First-principles data

| formula | system | theory | remark | H − H(separated reactants) at 298 K [kJ/mol] |
|---|---|---|---|---|
| pre-reaction complex of the gas-phase protolysis Ta(CH3)2Cl3 + HCl → Ta(CH3)Cl4 + CH4 | singlet state | PW6B95-D3(BJ)//ωB97X-D3(BJ) | not checked against measurements | -11.7 |